## MgCaZnO3 (P3m1)
PBEsol results
formation energy: -2.2 eV/atom

## AlGaO3 (R-3)
PBE results
formation energy: -2.4 eV/atom

## TaMoS4 (P-6m2, #187)
PBE results
remark: doubtful: it includes the strain energy of another functional's geometry
formation energy: -1.0 eV/atom

## Li2ZnCrF7 (Ima2)
PBE+U results
formation energy: -3.0 eV/atom